Computed values

BeK<sub>4</sub>PAs (R3m, no. 160) by RPBE+D3 (remark: doubtful: it includes the strain energy of another functional's geometry) -> E<sub>f</sub> -0.40 eV/atom
GaAl<sub>2</sub>ScO<sub>6</sub> (R3, no. 146) by DFT-PBE -> E<sub>f</sub> -2.80 eV/atom
Au<sub>5</sub>Ba (P6/mmm, no. 191) by DFT (LDA) -> E<sub>f</sub> -0.24 eV/atom
TaMoS4 (P-6m2) by rev-vdW-DF2 -> E<sub>f</sub> -1.10 eV/atom
B2 ZnCu by PET-OMAD-S (machine-learned potential) -> E<sub>f</sub> -0.11 eV/atom; vs experiment: formation enthalpy -23 kJ/mol, or -0.12 eV/atom
HfSnGeSiO<sub>8</sub> (Pm, no. 6) by DFT-PBEsol -> E<sub>f</sub> -2.41 eV/atom
Al<sub>2</sub>Ga<sub>2</sub>Se<sub>3</sub>S<sub>3</sub> (Cm, no. 8) by PET-OMAD-S (machine-learned potential) -> E<sub>f</sub> -0.73 eV/atom
PbSiGeC (I2<sub>1</sub>2<sub>1</sub>2<sub>1</sub>, no. 24) by DFT-PBE (remark: doubtful: it includes the strain energy of another functional's geometry) -> E<sub>f</sub> 0.59 eV/atom
VGaSr<sub>2</sub>O<sub>6</sub> (Fm-3m, no. 225) by DFT-PBEsol -> E<sub>f</sub> -2.66 eV/atom
Sn<sub>2</sub>Si<sub>2</sub>CGe<sub>3</sub> (Pm, no. 6) by DFT-PBEsol -> E<sub>f</sub> 0.24 eV/atom
NbTaC<sub>2</sub> (P4/mmm, no. 123) by DFT (LDA) -> E<sub>f</sub> -0.68 eV/atom
wurtzite ZnS (P63mc) by PET-MAD-S 1.6+D3(BJ) (machine-learned potential) -> E<sub>f</sub> -1.06 eV/atom; vs experiment: ZnS (zincblende, F-43m): formation enthalpy -206 kJ/mol (298.15 K)
Zn<sub>6</sub>Se<sub>2</sub>STe<sub>3</sub> (P31m, no. 157) by r2SCAN+SOC -> E<sub>f</sub> -0.67 eV/atom
Cu<sub>3</sub>AgCo (Imm2, no. 44) by PET-OMat-S (machine-learned potential) -> E<sub>f</sub> 0.20 eV/atom
AlIn<sub>2</sub>P<sub>2</sub>As (P3m1, no. 156) by PET-OMAD-S+D3(BJ) (machine-learned potential) -> E<sub>f</sub> -0.21 eV/atom
Bi<sub>2</sub>Sb<sub>2</sub>SeTe<sub>5</sub> (C2/m, no. 12) by PBE+D3(BJ) -> E<sub>f</sub> -0.20 eV/atom
Ta<sub>2</sub>Se<sub>5</sub> (Pmmn, no. 59) by DFT-PBE (remark: doubtful: it includes the strain energy of another functional's geometry) -> E<sub>f</sub> -0.45 eV/atom
PbCaBa<sub>2</sub>O (P4/mmm, no. 123) by DFT-PBE -> E<sub>f</sub> -1.36 eV/atom
In<sub>2</sub>SeS (R3m, no. 160), 2D sheet, 1 ML by DFT (LDA) (remark: doubtful: it includes the strain energy of another functional's geometry) -> E<sub>f</sub> -0.52 eV/atom
In<sub>3</sub>TiO<sub>6</sub> (R3, no. 146) by RPBE (remark: doubtful: it includes the strain energy of another functional's geometry) -> E<sub>f</sub> -1.72 eV/atom
NbSe2 (P63/mmc) by PET-OMAD-S (machine-learned potential) (remark: doubtful: it includes the strain energy of another functional's geometry) -> E<sub>f</sub> -0.88 eV/atom
ScGaY2N4 (Pm) by DFT-r2SCAN -> E<sub>f</sub> -1.41 eV/atom
Ga<sub>3</sub>Ge<sub>2</sub> (R-3m, no. 166) by DFT-r2SCAN (remark: doubtful: it includes the strain energy of another functional's geometry) -> E<sub>f</sub> 0.32 eV/atom
Al<sub>2</sub>Pd<sub>2</sub>La (P4/nmm, no. 129) by DFT-PBEsol -> E<sub>f</sub> -0.84 eV/atom
Bi<sub>2</sub>Te<sub>2</sub>Se (R-3m, no. 166), 2D sheet, 1 ML by r2SCAN+D3(BJ) (remark: doubtful: it includes the strain energy of another functional's geometry) -> E<sub>f</sub> -0.29 eV/atom
Ta<sub>3</sub>CN<sub>2</sub> (Amm2, no. 38) by DFT-r2SCAN (remark: doubtful: it includes the strain energy of another functional's geometry) -> E<sub>f</sub> -1.04 eV/atom
Al3As2PO12 (C2) by DFT (LDA) (remark: doubtful: it includes the strain energy of another functional's geometry) -> E<sub>f</sub> -2.42 eV/atom
GeSi<sub>3</sub>C<sub>3</sub>Sn (Pm, no. 6) by rSCAN (remark: doubtful: it includes the strain energy of another functional's geometry) -> E<sub>f</sub> 0.28 eV/atom
InAlGaAs3 (C2221) by DFT-r2SCAN (remark: doubtful: it includes the strain energy of another functional's geometry) -> E<sub>f</sub> -0.48 eV/atom
Zn<sub>3</sub>HgMgS<sub>5</sub> (R3m, no. 160) by PET-OMAD-S (machine-learned potential) -> E<sub>f</sub> -0.79 eV/atom
GaInPAs (R3m, no. 160) by DFT (LDA) -> E<sub>f</sub> -0.28 eV/atom
SnGeS<sub>2</sub>Se<sub>2</sub> (Pm, no. 6) by PET-MAD-S 1.6 (machine-learned potential) (remark: doubtful: it includes the strain energy of another functional's geometry) -> E<sub>f</sub> -0.30 eV/atom